CaCuIn4 (Cmcm, No. 63); r²SCAN; bulk modulus: 55 GPa
F6HfHg (R-3, No. 148); HSE06; computed least direct gap: 6.26 eV
GaB15As8P8 (C2), (100) surface; r²SCAN (remark: may be polar); surface energy: 1.82 J/m²
I3TeZn2 (P21/c, No. 14); HSE06; computed least direct gap: 2.82 eV
Er2CuGa (P4/mmm), (103) surface; r²SCAN (remark: perhaps lowered by a distortion); surface energy: 1.34 J/m²
ZnBe2S3 (Fdd2); DD-r2SCANH with spin-orbit coupling; computed band gap: 4.67 eV
AcAlO3 (Pm-3m, No. 221); HSE06; computed least direct gap: 5.58 eV
La2C (R-3m); r2SCAN+rVV10; density: 5.80 g/cm³; cohesive energy: 5.61 eV/atom; states at Fermi level: 0.598 per eV per atom
La2SiO5 (P21/c); r²SCAN; energy of a vacancy of O in a face: 5.92 eV
DyRhSb (Pnma, No. 62); r²SCAN; shear modulus: 45 GPa; Young's modulus: 119 GPa
AcBi2Hg (P4/nmm, No. 129); r2SCAN+rVV10; volume: 31.0 Å³ per atom
Al4Fe3Mn(110) slab (I4/mmm, No. 139), slab: large; RPBE; adsorption energy of O by RPBE: -0.964 eV
Gd3Al2 (P42/mnm); r2SCAN, from the Fermi surface; mean plasma frequency: 1.86 eV
FeCo8 (I4/mmm), face: (0 0 1); r²SCAN; mean surface energy of the equilibrium shape: 2.51 J/m²; share of the equilibrium shape on its main form of face: 43 %; flatness of the equilibrium shape: 1; elongation of the equilibrium shape: 1.01; sphericity of the equilibrium shape: 0.96; formation energy of a 5 nm particle: 0.210 eV per atom
O3RhSc(001) slab (P21/c, No. 14); r²SCAN; surface energy: 2.07 J/m²
Cu8Al (I4/mmm); r²SCAN; bulk modulus: 158 GPa
Co3Li4Nb2O16Ti3 (Cm, No. 8); r²SCAN; net magnetic moment: 0.00 μB per atom
NaRbS (P4/nmm, No. 129); TDDFT on the F centre (PBE0, in an embedded cluster); mean energy of the F centre's absorption band by TDDFT: 2.52 eV; photon energy of the lowest part of the F centre's band by TDDFT: 2.37 eV; splitting of the F centre's band by TDDFT: 0.23 eV
Bi6In2Sr5 (Pbam, No. 55); r2SCAN+rVV10; density: 6.90 g/cm³; energy above competing phases: -19 meV/atom; cohesive energy: 3.19 eV/atom; states at Fermi level: 0.02 per eV per atom
BaMgSi (Pnma, No. 62); HSE06; computed least direct gap: 0.36 eV
InLa3Mg2Pd3 (Amm2, No. 38); r²SCAN; energy of the cheapest swap of two unlike atoms: -0.13 eV
C2MoW(103) slab (Pmm2, No. 25); r²SCAN; surface energy: 3.69 J/m²
C2CrTi (R-3m, No. 166); r²SCAN; density: 5.45 g/cm³; energy above competing phases: 66 meV/atom; cohesive energy: 6.27 eV/atom; states at Fermi level: 0.49 per eV per atom
Sb4Se3Te3 (Cm, No. 8); the study of doping limits (r2SCAN+rVV10, against HSE06's band edges); n-type doping limit below the conduction-band bottom: 0.09 eV; p-type doping limit above the valence-band top: -0.46 eV